rev-vdW-DF2 predicts that MoCp(NO) adsorbed on Mo(110) has a Mo–N bond length in the adsorbate of 2.05 angstrom and a N–O bond length in the adsorbate of 1.45 angstrom.
rev-vdW-DF2 gives MoN(PF3)2/β-Mo2N(001) (mixed Mo/N termination) a Mo–N bond length in the adsorbate of 1.91 angstrom.